First-principles data

## β-silicon nitride, substitutional Sb impurity at the N site (Sb_N), charge -1, spin 1/2, on the N site with 3 Si at a mean 1.74 Å, about Cs symmetry, nucleus: N with 3 Si at 1.71 to 1.73 Å, 4.51 Å from the atom with the most spin, mean of 2 alike
r²SCAN on HSE06 geometries results
remark: this charge is never the stable one
¹⁴N nuclear quadrupole coupling constant: -2.02 MHz
N↑ − N↓ in the atom's Voronoi cell: 0.008 electrons